First-principles data

compound; symmetry; system; method; result
Zr3Rh2PdAlIn2; Amm2; -1% biaxial strain in the (001) plane; PET-OMAD-S (machine-learned potential); "energy relative to the unstrained structure 1.851 meV atom⁻¹; mean in-plane stress σ∥ (positive = tensile) -1.753 GPa"
GeSi6C; Amm2, No. 38; +0.75% uniaxial strain along [001]; PET-MAD-S 1.6 (machine-learned potential); "energy relative to the unstrained structure 0.416 meV atom⁻¹; uniaxial stress σ (positive in tension) 0.991 GPa"
Ca3SiO; Imma; -4.5% biaxial strain in the (010) plane; DFT-PBEsol; "energy relative to the unstrained structure 44.98 meV atom⁻¹; mean in-plane stress σ∥ (positive = tensile) -8.719 GPa"
ordered Cd0.25Hg0.75S; R3m, No. 160; -1.2% uniaxial strain along [11-20]; SevenNet-l3i5+D3(BJ) (machine-learned potential); "energy relative to the unstrained structure 0.406 meV atom⁻¹; uniaxial stress σ (positive in tension) -0.418 GPa"
K2CuAuCl6; I4/mmm; +1% biaxial strain in the (001) plane; DFT-r2SCAN; "energy relative to the unstrained structure 0.588 meV atom⁻¹; mean in-plane stress σ∥ (positive = tensile) 0.511 GPa"
Zn5Hg2S7; I-4m2, No. 119; -2% biaxial strain in the (001) plane; Stillinger-Weber (force field); "energy relative to the unstrained structure 4.223 meV atom⁻¹; mean in-plane stress σ∥ (positive = tensile) -1.494 GPa"
ordered In0.875Ga0.125Sb; P-4m2, No. 115; -0.8% uniaxial strain along [110]; DFT-PBEsol; "energy relative to the unstrained structure 0.192 meV atom⁻¹; uniaxial stress σ (positive in tension) -0.261 GPa"
beta-HgS; -; -0.75% biaxial strain in the (001) plane; MACE-MPA-0 (machine-learned potential); "energy relative to the unstrained structure 0.360 meV atom⁻¹; mean in-plane stress σ∥ (positive = tensile) -0.284 GPa"